formula & symmetry & functional & density [g/cm³] & cohesive energy [eV/atom] & experimental value \\
\hline
Sr2GaSbO6 & C2/m & r²SCAN & 6.30 & 5.07 & Sr2GaSbO6 (tetragonal, I4/m): density = 6.22 g/cm³ \\
rubidium thallium telluride (RbTlTe) & Pnma & r²SCAN+rVV10 & 5.90 & 2.69 & - \\